First-principles data

t-Hf₀.₅Zr₀.₅O₂ (001) slab in vacuum (P42/nmc, 6 cation layers), indexed on a 3.6 × 3.6 × 5.2 Å cell, Hf and Zr in alternate planes, with 2 H2O taken up on each face per 26 Å² cell by one-shot HSE06 on r2SCAN+rVV10 orbitals and geometries (remark: not checked against measurements; it may have no barrier to the lower form; only metastable) => energy relative to the bulk monoclinic (P21/c) phase and free H2O at 0 K 108.8 meV per cation
free-standing (010) slab of polar orthorhombic (Pca21) ZrO₂ with 6 cation layers, polar axis c, with 1 H2O taken up on each face per 27 Å² cell by PBEsol on r2SCAN+rVV10 geometries (remark: not checked against measurements) => energy relative to the bulk monoclinic (P21/c) phase and free H2O at 0 K 240.5 meV per cation, energy of the crystal that it was cut from relative to the bulk monoclinic (P21/c) phase 52.3 meV per cation
unsupported 4-cation-layer HfO₂ (110) slab cleaved from the centrosymmetric orthorhombic Pbcn phase, indexed on a 4.9 × 5.7 × 5.2 Å cell, with 3 H2O taken up on each face per 39 Å² cell by LDA on r2SCAN+rVV10 geometries (remark: not checked against measurements) => energy relative to the bulk monoclinic (P21/c) phase and free H2O at 0 K 5.2 meV per cation, energy of the crystal that it was cut from relative to the bulk monoclinic (P21/c) phase 184.9 meV per cation